First-principles data

- an adlayer of atomic N on Co/Si-terminated CoSi(100), 1.17 nm² cell: optB88-vdW//rev-vdW-DF2 (remark: not checked against measurements; the surface itself rearranges; at best metastable in rev-vdW-DF2; lies above a mixture of thinner and denser layers in rev-vdW-DF2; may be far too high, as forms that rebuild the surface were set aside) mean formation energy per adsorbate (10.2 per nm², against N2(g)) 0.03 eV, mean formation energy per adsorbate (11.9 per nm², against N2(g)) 0.04 eV
- amorphous HfO2 film on amorphous InGaZn4O7, added N atom (bonded to 3 Zn at 1.95 to 2.07 Å and 1 Hf at 2.04 Å; 1.2 Å into the amorphous InGaZn4O7 from the interface) at an O vacancy with 2 N in place of 2 O beside it (charge 0; 1.1 Å into the amorphous InGaZn4O7 from the interface) in a stack: PBEsol ΔSCF on HSE06 geometries (remark: atoms' shifts narrowly missed their lab check; one small model of the interface; includes a wider rearrangement of the stack) core-level N 1s binding energy (from the valence band maximum of amorphous InGaZn4O7, calibrated to one measured line) 394.96 eV
- 4H-SiC (P63mc, #186), Cl_C-V_C complex, on the hexagonal site of C and the hexagonal site of C, net spin 1 μB at charge +2 and 0 μB at charge +1, in a metastable form at charge +2: r2SCAN (remark: such values missed their lab check) relaxation energy (charge +2, from the geometry of charge +1) 0.46 eV, Huang Rhys factor (charge +2, from the geometry of charge +1) 10, effective phonon energy (charge +2, along the +2/+1 configuration coordinate) 40 meV, relaxation energy (charge +1, from the geometry of charge +2) 0.50 eV, Huang Rhys factor (charge +1, from the geometry of charge +2) 10, effective phonon energy (charge +1, along the +2/+1 configuration coordinate) 44 meV
- freestanding (112)-oriented tetragonal HfO2 (P42/nmc) thin film with a thickness of 8 cation layers, indexed on a 3.6 × 3.6 × 5.2 Å cell, bare: r2SCAN+rVV10 (remark: the same calculation in HSE06 missed its lab check; it may have no barrier to the lower form; only metastable; the k-mesh can miss a band edge) ionisation energy (from the bulk band edge, face with the higher vacuum level) 6.27 eV, ionisation energy (from the bulk band edge, face with the lower vacuum level) 6.25 eV
- the reaction SiCl2I2* → SiCl2I* + I* on Si-terminated tetragonal WSi2(112): r2SCAN+rVV10//rev-vdW-DF2 (remark: not checked against measurements; an adsorbate has partly split) reaction energy (each species adsorbed separately) -0.88 eV
- amorphous phase of MgSiO3, reaction Mg-O + HF → Mg-F + H-O of one molecule with one Mg-O bond, at one 2.02 Å bond picked for a low product, with the attacked Mg bonded to 5 O, and the leaving O to 1 Si and 2 Mg at angles of 91° and 137° to the bond: r2SCAN+rVV10 (remark: barely checked against measurements; a learned potential made the glass; other bonds change too; probably about 0.2 eV too low, to judge by coupled cluster on molecules; the search is unsure in glasses with a metal; a higher saddle may lie on the way; counted from a lower form of the glass) transition-state energy (relative to the free gas and the empty glass) -0.14 eV
- hydroxylated α-cristobalite SiO2(101) with 4.9 single silanols per nm², reaction O-Hf(NEtMe)3* + H2O + H2O → O-Hf(NEtMe)2(OH)* + HNEtMe + H2O (co-reactant's ligand exchange; following O-H* + Hf(NEtMe)4 → O-Hf(NEtMe)3* + HNEtMe; the grafted Hf is bonded to one O and one OH of the surface), 1.63 nm² cell: rev-vdW-DF2//r2SCAN+rVV10 (remark: not checked against measurements) co-adsorption energy of both molecules before reaction (negative if bound) -1.24 eV, reaction energy (from the separated reactants to the separated products) -0.37 eV, reaction energy (from the separated reactants to the separated products, at the best site found) -0.59 eV, reaction energy (from the separated reactants to the adsorbed products, before desorption) -1.39 eV, desorption energy of both gaseous products 1.02 eV
- the gas-phase dissociation In(CH2Ph)Cl2⁻ → InCl2⁻ + CH2Ph: ωB97M-V//ωB97X-D3(BJ) (remark: not checked against measurements) dissociation energy at 0 K 0.72 eV
- antipolar orthorhombic (Pbca) ZrO2 with In on 6.25% of the cation sites and compensating vacancies on 1.56% of the O sites, stress-free, one quasi-random Zr30In2O63 cell: PBEsol (remark: not checked against measurements) energy relative to the polar Pca21 phase -8.4 meV per formula unit
- Ga/F co-substituted polar orthorhombic Hf0.5Zr0.5O2, Ga at 6.25% of the cation sublattice and F at 3.12% of the anion sublattice, stress-free, one quasi-random Hf15Zr15Ga2O62F2 cell, lowest unconstrained path found for polarization reversal in 32 formula units: HSE06 on r2SCAN+rVV10 geometries calculated band gap (at the transition state) 5.8 eV
- amorphous WO3 with 4.1 OH per nm² (a model of tungsten's native oxide), reaction HfI4 → HfI3* + I*, 1.46 nm² cell, gas at 10 Pa: transition-state theory on r2SCAN+rVV10 (remark: this method missed its lab check on sticking probabilities; from a constrained structure, not a true saddle; one patch of a glass that a learned potential made; the product can fall back, so it assumes a further step that takes 1 s; with estimated vibrations) log10 of the net rate per site in s⁻¹, ignoring competing reactions (150 °C) 0.1, log10 of the net rate per site in s⁻¹, ignoring competing reactions (250 °C) -2.5, log10 of the net rate per site in s⁻¹, ignoring competing reactions (350 °C) -4.5, log10 of the net rate per site in s⁻¹, ignoring competing reactions (450 °C) -5.9
- aqueous cleavage of the Si-N bond of Si(SiH3)(NH2)2-NHSiH3 (a cluster model of silicon-rich nitride) by F⁻, 3 further explicit waters, etchant at 1 mol/L, associative path: ωB97M-V/C-PCM//B3LYP-D4 (remark: this method missed its lab check; the vibrations don't confirm a saddle) Gibbs energy of the third transition state relative to the separated reactants (Si-N breaks, 25 °C) 83.8 kJ/mol